{"compound": "YCuSn", "space_group": "P3m1", "method": "r2SCAN", "magnetic moment per atom [Bohr magnetons per atom]": 0.00}
{"compound": "triclinic (ClO2F)2(Cl2)(ClF3)2", "space_group": "P-1", "method": "r2SCAN+rVV10", "magnetic moment per atom [Bohr magnetons per atom]": 0.00}
{"compound": "KSb", "space_group": "P21/c", "method": "PBE", "magnetic moment per atom [Bohr magnetons per atom]": 0.00}
{"compound": "CaSi3", "space_group": "I4/mmm", "method": "r2SCAN", "magnetic moment per atom [Bohr magnetons per atom]": 0.00}
{"compound": "tetragonal Rb2CdBr2F2", "space_group": "I4/mmm", "method": "r2SCAN+rVV10", "magnetic moment per atom [Bohr magnetons per atom]": 0.00}
{"compound": "hexagonal LiAlSn", "space_group": "P63mc", "method": "PBE", "magnetic moment per atom [Bohr magnetons per atom]": 0.00}
{"compound": "LuPtSi2", "space_group": "Immm", "method": "PBE", "magnetic moment per atom [Bohr magnetons per atom]": 0.00}
{"compound": "tetragonal Rb3Mn2Br7", "space_group": "I4/mmm", "method": "r2SCAN+U+rVV10", "magnetic moment per atom [Bohr magnetons per atom]": 0.00}
{"compound": "rhombohedral SrBiO3", "space_group": "R-3", "method": "r2SCAN+U", "magnetic moment per atom [Bohr magnetons per atom]": 0.00}
{"compound": "hexagonal Na4Cu6O5", "space_group": "P-62c", "method": "r2SCAN", "magnetic moment per atom [Bohr magnetons per atom]": 0.00}
{"compound": "FeCo3H", "space_group": "Pm-3m", "method": "PBE", "magnetic moment per atom [Bohr magnetons per atom]": 1.35}
{"compound": "Sm3TiSb5", "space_group": "P63/mcm", "method": "r2SCAN+rVV10", "remark": "4f moments left out", "magnetic moment per atom [Bohr magnetons per atom]": 0.00}